First-principles data

Si2N2O (disilicon dinitride oxide) in #36, fluorine on the oxygen site, 1 out of 6 by GGA-PBE -> total spin magnetic moment of the cell 1 μ_B, highest spin moment of any atom 0.221 μ_B
ScAl2N3 in #164, neutral hydrogen at an interstitial site, 36-site supercell by DFT-LDA (remark: doubtful) -> total spin magnetic moment of the cell 0.125 μ_B, highest spin moment of any atom 0.035 μ_B
Ge5SiN8 in F-43m, C substituting for N (next to 4 Ge), 3.12% C by GGA-PBEsol -> total spin magnetic moment of the cell 1 μ_B, highest spin moment of any atom 0.133 μ_B
Mg2Zn3O5 in R-3m, Cu substituting for Zn (site 1 of 2), 16.7% Cu by PBE+U+D3(BJ) -> total spin magnetic moment of the cell 1 μ_B, highest spin moment of any atom 0.625 μ_B
TaNb5N6 in #25, neutral niobium monovacancy (site 1 of 3), 24-site supercell by GGA-PBE (remark: doubtful: the moment doesn't fit the electron count, so bands are partly filled on this k-mesh) -> total spin magnetic moment of the cell 1.126 μ_B, highest spin moment of any atom 0.200 μ_B
LiZnNbO4 in P4122, Ti substituting for Nb, 1 in 4 by GGA-PBEsol -> total spin magnetic moment of the cell 0.956 μ_B, highest spin moment of any atom 0.104 μ_B
LaYNb2O8 in #5, molybdenum on the niobium site (site 2 of 2), 1 out of 4 by WC -> total spin magnetic moment of the cell 1 μ_B, highest spin moment of any atom 0.701 μ_B
Hf3ZrO8 in #121, bismuth on the hafnium site (site 1 of 2), 1 out of 6 by GGA-PBEsol -> total spin magnetic moment of the cell 0.958 μ_B, highest spin moment of any atom 0.172 μ_B
wurtzite zinc telluride in #186, bismuth on the tellurium site, 1 out of 18 by PBE+D3 (remark: doubtful) -> total spin magnetic moment of the cell 0.303 μ_B, highest spin moment of any atom 0.112 μ_B
Sn4S7Se in #160, arsenic on the sulfur site (site 2 of 3), 14.3% As substitution by HSE (remark: doubtful: the k-mesh, or the interpolation on it, may be too coarse) -> total spin magnetic moment of the cell 1 μ_B, highest spin moment of any atom 0.287 μ_B
LiCl (lithium chloride) in #71, neutral chlorine monovacancy, -2% biaxial strain in the (110) plane, 32-atom supercell by PBEsol+D3(BJ) -> total spin magnetic moment of the cell 1 μ_B, highest spin moment of any atom 0.016 μ_B
In4Te2SeS in #156, neutral indium antisite on the selenium site, 32-site supercell by DFT-LDA (remark: doubtful: the moment doesn't fit the electron count, so bands are partly filled on this k-mesh) -> total spin magnetic moment of the cell 0.553 μ_B, highest spin moment of any atom 0.140 μ_B
Cu2AlGaS4 in I-4, neutral Cu-on-Al antisite, 32-atom cell by r²SCAN+rVV10 (remark: doubtful: the moment doesn't fit the electron count, so bands are partly filled on this k-mesh) -> total spin magnetic moment of the cell 0.591 μ_B, highest spin moment of any atom 0.070 μ_B
Cs2PtCl6 (caesium hexachloroplatinate) in #225, sulfur on the chlorine site, 1 out of 24 by GGA-PBE -> total spin magnetic moment of the cell 1 μ_B, highest spin moment of any atom 0.465 μ_B
beta-silicon nitride, neutral silicon monovacancy, 28-site supercell by GGA-PBE (remark: doubtful: the moment doesn't fit the electron count, so bands are partly filled on this k-mesh) -> total spin magnetic moment of the cell 3.895 μ_B, highest spin moment of any atom 0.346 μ_B
Ga2AlN3 in #156, neutral gallium monovacancy (site 4 of 4), 48-site supercell by GGA-PBEsol (remark: doubtful: the moment doesn't fit the electron count, so bands are partly filled on this k-mesh) -> total spin magnetic moment of the cell 1.562 μ_B, highest spin moment of any atom 0.364 μ_B
Cs2MnTe2 in #15, potassium on the cesium site, 1 out of 12 by r²SCAN -> total spin magnetic moment of the cell 0.000 μ_B, highest spin moment of any atom 4.352 μ_B
Li2ClBr in #123, neutral hydrogen at an interstitial site, 32-site supercell by GGA-PBEsol -> total spin magnetic moment of the cell 1 μ_B, highest spin moment of any atom 0.770 μ_B
SbSBr (antimony sulfobromide) in #62, lead on the antimony site, 12.5% Pb substitution by PBE+D3(BJ) (remark: doubtful: the moment doesn't fit the electron count, so bands are partly filled on this k-mesh) -> total spin magnetic moment of the cell 0.703 μ_B, highest spin moment of any atom 0.093 μ_B
Mo2Se3Te in #156, indium on the molybdenum site (next to 3 Se and 3 Te), 1 out of 8 by HSE (remark: doubtful) -> total spin magnetic moment of the cell 0.500 μ_B, highest spin moment of any atom 0.098 μ_B
Rb2ZnNiCl6 in #147, cesium on the rubidium site, 1 out of 6 by r²SCAN -> total spin magnetic moment of the cell 5.999 μ_B, highest spin moment of any atom 1.578 μ_B
Al2NP in #160, neutral phosphorus antisite on the aluminum site (3-fold site), 28-site supercell by DFT-LDA (remark: doubtful) -> total spin magnetic moment of the cell 0.173 μ_B, highest spin moment of any atom 0.035 μ_B
GeSSe in Cc, Sb substituting for Se, 8.33% Sb by GGA-PBE -> total spin magnetic moment of the cell 1 μ_B, highest spin moment of any atom 0.253 μ_B
zinc-blende SiGe in F-43m, neutral Ge vacancy, 54-atom cell by GGA-PBE (remark: doubtful) -> total spin magnetic moment of the cell 0.249 μ_B, highest spin moment of any atom 0.015 μ_B
PbMnI4 in #166, chlorine on the iodine site (next to 3 Mn), 1 out of 16 by DFT-LDA -> total spin magnetic moment of the cell 20 μ_B, highest spin moment of any atom 4.783 μ_B
body-centered tetragonal zinc(II) oxide, nitrogen on the oxygen site, +3% biaxial strain in the (001) plane, 1/16 doping by r²SCAN+rVV10 (remark: doubtful) -> total spin magnetic moment of the cell 0.976 μ_B
4H-SiC in P63mc, Al substituting for Si (site 1 of 2), under +1% of biaxial strain in the (0001) plane, 1 in 16 by PBEsol0 (remark: doubtful) -> total spin magnetic moment of the cell 0.000 μ_B, highest spin moment of any atom 0.000 μ_B
MnNiF4 in #65, neutral fluorine monovacancy (next to 1 Mn and 2 Ni), 24-site supercell by mBJ (remark: not the ground state) -> total spin magnetic moment of the cell 27 μ_B, highest spin moment of any atom 4.714 μ_B
H2InCrO4 in #6, tin on the indium site, 1 out of 4 by WC (remark: doubtful: the moment doesn't fit the electron count, so bands are partly filled on this k-mesh) -> total spin magnetic moment of the cell 11.67 μ_B, highest spin moment of any atom 2.794 μ_B
spinel zinc orthostannate, neutral zinc antisite on the tin site, 28-site supercell by TPSS (remark: doubtful) -> total spin magnetic moment of the cell 2 μ_B, highest spin moment of any atom 0.220 μ_B
defect chalcopyrite zinc thiogallate, nitrogen on the sulfur site, 1 out of 20 by r²SCAN -> total spin magnetic moment of the cell 1 μ_B, highest spin moment of any atom 0.635 μ_B
Mg2Hf3O8 in #186, copper on the magnesium site (4-fold site), 1 out of 4 by GGA-PBEsol (remark: doubtful) -> total spin magnetic moment of the cell 1 μ_B, highest spin moment of any atom 0.590 μ_B